First-principles data

| Formula | Symmetry | Method | Formation energy from the elements [eV atom⁻¹] |
|---|---|---|---|
| Ni3Ag | Pm-3m | SevenNet-0 (machine-learned potential) | 0.2 |
| B$_{4}$P$_{2}$NSb | P$\bar{4}$m2 | MS0 | 0.0 |